First-principles data

SevenNet-l3i5 (machine-learned potential) run on Ti3Pt in Pm-3m, cubic finished: lowest zone-centre optic mode frequency (negative when imaginary) = 118.8 cm⁻¹
B3PW91 run on BaLa2PbO6 in R-3, rhombohedral finished: calculated E_g = 4.1 eV
DFT (PBEsol) run on ordered CdS0.75Te0.25 in Cmmm, orthorhombic finished: formation energy per atom = -0.4 eV/atom
MEAM (force field) run on Mn4Fe3Ni in I4/mmm, tetragonal finished: volume per atom = 12 Å³/atom
HISS run on MoCu8 in I4/mmm, tetragonal finished: N(E) within ~0.2 eV of E_F = 0.305 states/eV per atom
hybrid DFT (HSE06) run on LaNiSb in P63/mmc, hexagonal finished: N(E) within ~0.2 eV of E_F = 0.216 states/eV per atom
DFT (r2SCAN) run on W2Au in C2/m finished: formation energy per atom = 0.4 eV/atom
DFT (r2SCAN) run on CsCrO2 in Fd-3m, cubic finished: formation energy per atom = -1.9 eV/atom
PET-OMat-S+D3(BJ) (machine-learned potential) run on B2Al3AsSb4 in Cm, monoclinic (remark: without LO-TO splitting) finished: ω_max(Γ) = 543 cm⁻¹
DFT (PBEsol) run on Mg2LaTaO6 in R-3 finished: strong-absorption onset (α = 10 μm⁻¹) = 4.437 eV, R(589 nm) = 14.25 %, real refractive index (589 nm) = 2.213, extinction coefficient k at 589 nm = 0.000, real refractive index (193 nm) = 2.020, extinction coefficient k at 193 nm = 1.280
DFT-LDA run on Fe12Co3Ni in Pm-3m finished: calculated E_g = 0.0 eV
DFT (r2SCAN) run on GeSi5 in C222, orthorhombic, under biaxial strain of +3% in the (001) plane, other dimensions fixed finished: effective mass of electrons = 0.27 m_e